| formula | system | method | remark | N_broken (back bonds, per cell) |
|---|---|---|---|---|
| AlN(0001) having three Al–OH and one Al–H₂O per four top-layer Al atoms, with 9.0 Al–OH per nm² then converted to Al–Br | A = 1.00 nm² per surface cell | r2SCAN+rVV10 | a rebuilt layer, which a real surface needn't reach; the polar slab has an unscreened field; the starting surface has a lower form | 6 |
| initially bare Ge(100), with buckled dimers (p(2×2)), after adsorbing 3.1 I per nm² | 1.28 nm² cell | r2SCAN+rVV10 | - | 0 |
| rearranged surface-fluorinated wz-ZnO(101̄0) slab bearing F, with a further 2 F substituted for each of 4.5 O atoms per nm² | A = 1.34 nm² per surface cell | r2SCAN+rVV10 | a rebuilt layer, which a real surface needn't reach | 8 |
| initially bare anatase TiO2(001), after replacing 7.0 O per nm² by S | 1.28 nm² cell | r2SCAN+rVV10 | the starting surface has a lower form | 0 |
| diamond(100)-(2×1), with one H on each dimer atom, after replacing 1.0 H per nm² by F | A = 1.01 nm² per surface cell | r2SCAN+rVV10 | - | 0 |
| F-substituted bixbyite In₂O₃(111) (initially bare, 5.1 O nm⁻² replaced, 2 F for each) | A = 1.78 nm² per surface cell | r2SCAN+rVV10 | a rebuilt layer, which a real surface needn't reach | 3 |
| bare Nb(110) following oxygen adsorption, 3.3 × 10¹⁴ cm⁻² O added | A = 0.92 nm² per surface cell | r2SCAN+rVV10 | - | 0 |
| restructured low-cristobalite SiO₂(101) carrying NH₂, after exchanging 4.9 NH₂ nm⁻² for F | A = 1.63 nm² per surface cell | r2SCAN+rVV10 | a rebuilt layer, which a real surface needn't reach; the surface is metastable, as it has a lower form | 4 |
| initially bare tetragonal SrTiO3(001), SrO-ended, after adsorbing 0.8 HBr per nm² | 1.21 nm² cell | r2SCAN+rVV10 | - | 0 |
| initially bare (100) surface of ZrN after replacing 2.4 N per nm² with 2 O each | A = 0.84 nm² per surface cell | r2SCAN+rVV10 | a rebuilt layer, which a real surface needn't reach | 2 |